Simulation summary

At the DFT-PBEsol level, monoclinic Be₃ZnSeTe₃ [Pm] shows a cell volume per atom of 22 Å³ per atom.